{"formula": "Pt10PrLa", "sg": "Immm, #71", "xc": "HISS", "net magnetic moment μ [Bohr magnetons per atom]": 0.1}
{"formula": "CaLaCoGa", "sg": "F-43m", "xc": "PBEsol", "remark": "not the ground state", "net magnetic moment μ [Bohr magnetons per atom]": 0.2}
{"formula": "PtMn3", "sg": "R-3m, #166", "xc": "PBEsol", "net magnetic moment μ [Bohr magnetons per atom]": 0.4}
{"formula": "ZrCo2Al", "sg": "I4/mmm", "xc": "HISS", "net magnetic moment μ [Bohr magnetons per atom]": 0.8, "experiment": "ZrCo2Al (L2_1, Fm-3m): saturation moment per atom = 0.152 μB"}